amorphous Hf90Al10 oxynitride with 50% N
functional: r2SCAN with HSE06's shift
remark: a learned potential made the glass
theoretical Tauc gap: 3.29 eV
refractive index at 633 nm: 2.439

amorphous SiO₂–K₂O–P₂O₅ (66.7 mol% SiO₂, 17.3 mol% K₂O, 16 mol% P₂O₅)
functional: DFT (r2SCAN)
remark: a learned potential made the glass
static dielectric constant: 4.76

amorphous Si₀.₆₈Al₀.₁₉Zr₀.₁₃O₀.₉₅N₀.₆₄
functional: r2SCAN+rVV10
remark: a learned potential made the glass
density: 3.199 g/cm³
Young's modulus: 143 GPa
mean coordination of the cations: 4.32
mean bond length: 1.797 Å
formation energy: -2.26 eV/atom

amorphous Ge30Se48Te22
functional: r2SCAN+rVV10
remark: a learned potential made the glass
density: 4.597 g/cm³
Young's modulus: 17.5 GPa
mean coordination: 2.62
mean bond length: 2.464 Å
formation energy: -0.118 eV/atom

amorphous Si50La35B15 oxynitride with 8% N
functional: DFT (r2SCAN)
remark: a learned potential made the glass
static dielectric constant: 11.0

amorphous SiO₂–Al₂O₃–La₂O₃ (65.8 mol% SiO₂, 20.8 mol% Al₂O₃, 13.4 mol% La₂O₃)
functional: DFT (r2SCAN)
remark: a learned potential made the glass
formation energy: -3.143 eV/atom

amorphous Se₃₈.₇S₂₅.₈As₂₄Ge₁₁.₅
functional: hybrid DFT (HSE06)
remark: a learned potential made the glass
theoretical gap without tail states: 2.58 eV

amorphous Co₈₀P₂₀
functional: DFT (r2SCAN)
remark: a learned potential made the glass
density: 8.122 g/cm³
mean coordination: 12.0
mean bond length: 2.483 Å
formation energy: -0.0968 eV/atom

amorphous Se₅₄Ga₂₆Ge₂₀
functional: r2SCAN with HSE06's shift
remark: a learned potential made the glass
refractive index at 1550 nm: 2.909

amorphous S₅₀Si₂₅Ga₁₅Ag₁₀
functional: r2SCAN with HSE06's shift
remark: a learned potential made the glass; this method failed a lab check: Tauc gap, between like materials
theoretical Tauc gap: 1.74 eV

amorphous S₅₂.₅Ge₃₂.₅Ga₁₅
functional: r2SCAN+D3
remark: a learned potential made the glass
formation energy: -0.359 eV/atom

amorphous Al58Hf23La19 oxide
functional: DFT (r2SCAN)
remark: a learned potential made the glass
static dielectric constant: 13.4

amorphous ZnO–WO₃–SnO₂–In₂O₃ (62.8 mol% ZnO, 20.9 mol% WO₃, 11.5 mol% SnO₂, 4.7 mol% In₂O₃)
functional: r2SCAN with HSE06's shift
remark: a learned potential made the glass
theoretical Tauc gap: 3.33 eV
refractive index at 633 nm: 2.015

amorphous Co45Fe29P17B9
functional: DFT (r2SCAN)
remark: a learned potential made the glass
density: 7.561 g/cm³
mean coordination: 11.9
mean bond length: 2.470 Å
formation energy: -0.114 eV/atom

amorphous Ge16S48Te36
functional: r2SCAN+rVV10
remark: a learned potential made the glass
density: 3.975 g/cm³
Young's modulus: 16.4 GPa
mean coordination: 2.38
mean bond length: 2.404 Å
formation energy: -0.0713 eV/atom

amorphous SnO₂–GeO₂–WO₃ (52 mol% SnO₂, 28 mol% GeO₂, 20 mol% WO₃)
functional: r2SCAN with HSE06's shift
remark: a learned potential made the glass
theoretical Tauc gap: 3.61 eV
refractive index at 633 nm: 1.957